DFT results

InP, W_{In} center by r2SCAN+rVV10 with HSE06 band edges → zero phonon line (hole capture at charge 0) 1.14 eV, relaxation energy (hole capture at charge 0) 0.10 eV, emission peak if radiative (hole capture at charge 0) 1.04 eV, emission width at 300 K (hole capture at charge 0) 0.17 eV
La2O4Sr [Fd-3m, cubic], Mg_{La} center by r2SCAN with HSE06 band edges (remark: further charges may be stable) → zero phonon line (electron capture at charge 0) 3.99 eV, relaxation energy (electron capture at charge 0) 1.08 eV, mean phonon energy (electron capture at charge 0) 43 meV, lower bound on the Huang Rhys factor (electron capture at charge 0) 25.3, classical barrier to nonradiative capture (electron capture at charge 0) 1.95 eV, emission peak if radiative (electron capture at charge 0) 2.91 eV